First-principles data

Formula  Symmetry  Case  Method  Remark  Result
cristobalite-like germanium(IV) selenide  I-42d, tetragonal  vanadium-on-germanium substitution  HSE06  -  V–Se nearest-neighbour bond length for charge +1 2.27 Å; magnitude of the V displacement from its lattice site for defect charge +1 0.02 Å; V–Se nearest-neighbour bond length for charge 0 2.32 Å; magnitude of the V displacement from its lattice site for defect charge 0 0.01 Å; V–Se nearest-neighbour bond length for charge -1 2.41 Å; magnitude of the V displacement from its lattice site for defect charge -1 0.01 Å
vanadium on Zr's site in free-standing monolayer 1T-ZrSe2  -  -  HSE06  a carrier spreads over the cell; such sites, shapes and spins missed their lab check  d(V–Se) to the nearest neighbour at q = 0 2.62 Å; atomic charge of V by Bader partitioning, total charge 0 1.46 e
V atom occupying the Pt lattice site in an unsupported 1T-PtSe2 monolayer  -  -  HSE06  such sites, shapes and spins missed their lab check  d(V–Se) to the nearest neighbour at q = -1 2.58 Å; atomic charge of V by Bader partitioning, total charge -1 1.47 e